Calculated properties

PET-OMAD-S+D3(BJ) (machine-learned potential) predicts that In₃P₂Sb in P3m1 has a compression modulus of 60 GPa.